DFT results

MnPd5 (P-62m), +6.75% shear strain between [1-100] and [11-20] by DFT (PBEsol) (remark: not the ground state) => mean distance to the nearest neighbour 2.649 Å, shortest distance from Mn to its first shell of neighbours 2.642 Å, longest distance from Mn to its first shell of neighbours 2.836 Å
ordered RbNa₀.₅Li₀.₅S (P4̄m2), on the lattice of K2NaLiS2 by DFT (PBEsol) => mean distance to the nearest neighbour 2.834 Å, mean distance from the Rb site to its 9 nearest neighbours 3.312 Å
intermetallic MgHfAu₂ (Fm3̄m), on the lattice of MgHfPd2 by DFT (r2SCAN) => mean distance to the nearest neighbour 2.804 Å, mean distance from the Au site to its 8 nearest neighbours 2.804 Å
Pb4Cd2Se5Te (P-3m1), +1.5% biaxial strain in the (0001) plane, other dimensions held by hybrid DFT (HSE06) => mean distance to the nearest neighbour 3.042 Å, shortest distance from Te to its first shell of neighbours 3.063 Å, longest distance from Te to its first shell of neighbours 3.063 Å
orthorhombic magnesium silicon nitride, +2.25% biaxial strain in the (100) plane, other dimensions held by DFT (r2SCAN) => mean distance to the nearest neighbour 1.844 Å, shortest distance from Mg to its first shell of neighbours 2.097 Å, longest distance from Mg to its first shell of neighbours 2.173 Å
Hf₂V₂CN₂ (Imm2), on the lattice of Hf2Nb2CN2 by DFT (r2SCAN) => mean distance to the nearest neighbour 2.114 Å, mean distance from the V site to its first shell of neighbours 2.203 Å
paraelectric barium monoaluminate, +5.4% shear strain between [1-100] and [0001] by DFT (r2SCAN) => mean distance to the nearest neighbour 1.886 Å, shortest distance from Ba to its first shell of neighbours 2.710 Å, longest distance from Ba to its first shell of neighbours 3.261 Å
magnesium hafnium fluoride MgHfF₆ (C2/m) by DFT (r2SCAN) => mean distance to the nearest neighbour 1.980 Å, β of the conventional cell 125.3 °, mean distance from the Hf site to its 6 nearest neighbours 1.999 Å
carbon (R3̄m), +3.6% shear strain between [1-100] and [0001] by r2SCAN+rVV10 => mean distance to the nearest neighbour 1.418 Å, shortest distance from C to its first shell of neighbours 1.418 Å, longest distance from C to its first shell of neighbours 1.418 Å
SmYO₂Br₂ (Imma), +1% biaxial strain in the (001) plane, other dimensions held by rVV10 => mean distance to the nearest neighbour 2.586 Å, shortest distance from Sm to its first shell of neighbours 2.332 Å, longest distance from Sm to its first shell of neighbours 2.332 Å
intermetallic TaW₂Ga (P4/mmm), on the lattice of TaV2Ga by DFT (r2SCAN) => mean distance to the nearest neighbour 2.658 Å, mean distance from the W site to its 14 nearest neighbours 2.860 Å
ScPtC2 (P4/nmm), on the lattice of ScCoC2 by DFT (r2SCAN) => mean distance to the nearest neighbour 1.712 Å, mean distance from the Pt site to its 4 nearest neighbours 2.167 Å
Al3BAs3Sb (P3m1), on the lattice of Al3BP3Sb by DFT (r2SCAN) => mean distance to the nearest neighbour 2.320 Å, mean distance from the As site to its 4 nearest neighbours 2.347 Å
NaBaAs (F-43m), on the lattice of NaBaSb by DFT (r2SCAN) => mean distance to the nearest neighbour 3.430 Å, mean distance from the As site to its 8 nearest neighbours 3.430 Å
cesium lanthanum oxide CsLaO₂ (P6₃/mmc), on the lattice of FrLaO2 by hybrid DFT (HSE06) => mean distance to the nearest neighbour 2.660 Å, mean distance from the Cs site to its 6 nearest neighbours 3.192 Å
intermetallic ZrRh₂Li (P4/mmm), +2.4% shear strain between [110] and [001] by DFT (r2SCAN) => mean distance to the nearest neighbour 2.681 Å, shortest distance from Zr to its first shell of neighbours 2.681 Å, longest distance from Zr to its first shell of neighbours 2.945 Å
intermetallic In₂PdNi (P4/mmm), +4.5% shear strain between [001] and [100] by DFT (r2SCAN) => mean distance to the nearest neighbour 2.712 Å, shortest distance from Ni to its first shell of neighbours 2.712 Å, longest distance from Ni to its first shell of neighbours 2.830 Å
titanium tantalum tin selenide TiTaSnSe₆ (P3m1), on the lattice of HfTaSnSe6 by r2SCAN+D3(BJ) => mean distance to the nearest neighbour 2.631 Å, mean distance from the Ti site to its 6 nearest neighbours 2.585 Å
calcium indium oxide (Cmcm), +1.5% biaxial strain in the (100) plane, other dimensions held by hybrid DFT (HSE06) => mean distance to the nearest neighbour 2.188 Å, shortest distance from Ca to its first shell of neighbours 2.307 Å, longest distance from Ca to its first shell of neighbours 2.517 Å
CuInGeS₄ (I4̄), on the lattice of CuInSiS4 by DFT (r2SCAN) => mean distance to the nearest neighbour 2.268 Å, mean distance from the Ge site to its 4 nearest neighbours 2.224 Å
Zn4SeS2Te (I-4), +2% biaxial strain in the (100) plane, other dimensions held by DFT (r2SCAN) => mean distance to the nearest neighbour 2.428 Å, shortest distance from S to its first shell of neighbours 2.380 Å, longest distance from S to its first shell of neighbours 2.397 Å
cadmium lead zinc selenide CdPb₂Zn₂Se₅ (R3m), on the lattice of CdHg2Zn2Se5 by DFT (r2SCAN) => mean distance to the nearest neighbour 2.518 Å, mean distance from the Pb site to its 4 nearest neighbours 2.814 Å
intermetallic Nb₃Mo₃Al₂ (R32), on the lattice of W3Mo3Al2 by DFT (r2SCAN) => mean distance to the nearest neighbour 2.548 Å, mean distance from the Nb site to its 14 nearest neighbours 2.884 Å
intermetallic MgCu₄In (F4̄3m), on the lattice of YCu4In by DFT (r2SCAN) => mean distance to the nearest neighbour 2.682 Å, mean distance from the Mg site to its 16 nearest neighbours 3.012 Å